crystal; symmetry; case; theory; mean density of states in a window of roughly ±0.4 eV centred on EF [states/eV per atom]
MoAlB MAB phase; Cmcm; W substituting for Mo, 10% W; r2SCAN; 0.203